{"compound": "Ge₃₁Si", "space_group": "R3̄m", "method": "r²SCAN", "rigidity modulus [GPa]": 56, "Young modulus [GPa]": 133}
{"compound": "Na₅Ca₂N", "space_group": "R3̄m", "method": "r²SCAN", "rigidity modulus [GPa]": 7, "Young modulus [GPa]": 18}
{"compound": "Mg₂Hf₂OHF₁₃", "space_group": "P1", "method": "r2SCAN+rVV10", "rigidity modulus [GPa]": 38, "Young modulus [GPa]": 92}
{"compound": "Nb₈V₂Tc₄O₇", "space_group": "P4/mmm", "method": "r²SCAN", "rigidity modulus [GPa]": 122, "Young modulus [GPa]": 313}
{"compound": "Sr₃Ca₂Pt₄Zn₂P₆", "space_group": "P3̄m1", "method": "r²SCAN", "rigidity modulus [GPa]": 42}
{"compound": "Hg3ZnS4", "space_group": "P-43m", "method": "r2SCAN+rVV10", "rigidity modulus [GPa]": 17, "Young modulus [GPa]": 46}
{"compound": "SnGe₂Si₃", "space_group": "P3̄m1", "method": "r²SCAN", "rigidity modulus [GPa]": 51, "Young modulus [GPa]": 124}
{"compound": "Re₄Al₃", "space_group": "P4/nmm", "method": "r²SCAN", "rigidity modulus [GPa]": 154, "Young modulus [GPa]": 383}
{"compound": "Mn₃Co₃Ge₂Si", "space_group": "P6̄2m", "method": "r²SCAN", "rigidity modulus [GPa]": 71, "Young modulus [GPa]": 184}
{"compound": "BaMg2Cd4", "space_group": "Pnma", "method": "r²SCAN", "rigidity modulus [GPa]": 20, "Young modulus [GPa]": 53}
{"compound": "GeW₂O₆", "space_group": "P4₂/mnm", "method": "r2SCAN+U", "rigidity modulus [GPa]": 86, "Young modulus [GPa]": 231}
{"compound": "Na₁₀Cu₅Ti₄SnO₂₀", "space_group": "C2/m", "method": "r2SCAN+U", "rigidity modulus [GPa]": 67, "Young modulus [GPa]": 167}
{"compound": "Cu2CdSnSe2S2", "space_group": "C2", "method": "r²SCAN", "rigidity modulus [GPa]": 24, "Young modulus [GPa]": 64}
{"compound": "CaHf₄TiCo₄NiSb₆", "space_group": "P3m1", "method": "r²SCAN", "rigidity modulus [GPa]": 68, "Young modulus [GPa]": 169}
{"compound": "ordered AuCd₀.₇₅Zn₀.₂₅", "space_group": "P4/mmm", "method": "r²SCAN", "rigidity modulus [GPa]": 19, "Young modulus [GPa]": 55}
{"compound": "LiYMgF6", "space_group": "P312", "method": "r²SCAN", "rigidity modulus [GPa]": 42, "Young modulus [GPa]": 107}
{"compound": "LuCu₆Ta₇O₂₂", "space_group": "C2", "method": "r²SCAN", "rigidity modulus [GPa]": 86, "Young modulus [GPa]": 226}
{"compound": "La3SbO3", "space_group": "Pnma", "method": "r²SCAN", "rigidity modulus [GPa]": 35, "Young modulus [GPa]": 93}
{"compound": "YReBeB₃", "space_group": "Pbam", "method": "r²SCAN", "rigidity modulus [GPa]": 179, "Young modulus [GPa]": 414}
{"compound": "MgRh2TiO6", "space_group": "R3", "method": "r2SCAN+U", "rigidity modulus [GPa]": 83, "Young modulus [GPa]": 221}
{"compound": "Pa₃Ir₃Sb₄", "space_group": "I4̄3d", "method": "r²SCAN", "rigidity modulus [GPa]": 66, "Young modulus [GPa]": 173}
{"compound": "LiPd₂Cu₂", "space_group": "I4/mmm", "method": "r²SCAN", "rigidity modulus [GPa]": 39, "Young modulus [GPa]": 105}
{"compound": "Li₂Rh", "space_group": "R32", "method": "r²SCAN", "rigidity modulus [GPa]": 25, "Young modulus [GPa]": 68}
{"compound": "Na₈SrCaFe₆(PO₄)₈", "space_group": "P1̄", "method": "r2SCAN+U", "rigidity modulus [GPa]": 40, "Young modulus [GPa]": 103}
{"compound": "Cr₂SiO₅", "space_group": "I4₁/amd", "method": "r²SCAN", "rigidity modulus [GPa]": 114, "Young modulus [GPa]": 289}
{"compound": "Sc₃HfN₄", "space_group": "C2/m", "method": "r²SCAN", "rigidity modulus [GPa]": 180, "Young modulus [GPa]": 428}
{"compound": "BaMn₂V₂O₈", "space_group": "R3̄", "method": "r2SCAN+U", "rigidity modulus [GPa]": 39, "Young modulus [GPa]": 99}
{"compound": "ordered In₀.₂₅Ga₀.₇₅Sb", "space_group": "I4̄2m", "method": "r²SCAN", "rigidity modulus [GPa]": 31, "Young modulus [GPa]": 77}
{"compound": "KFe₂As₂", "space_group": "I4/mmm", "method": "r²SCAN", "rigidity modulus [GPa]": 22.9, "Young modulus [GPa]": 56.8}
{"compound": "Ga₄Al₃Ge₁₄P₇", "space_group": "Pmm2", "method": "r²SCAN", "rigidity modulus [GPa]": 55, "Young modulus [GPa]": 134}
{"compound": "Sc₅MoTcC₇", "space_group": "Amm2", "method": "GGA-PBEsol", "rigidity modulus [GPa]": 103, "Young modulus [GPa]": 259}
{"compound": "AgNi₄F₁₂", "space_group": "Pnnn", "method": "r²SCAN", "rigidity modulus [GPa]": 42, "Young modulus [GPa]": 106}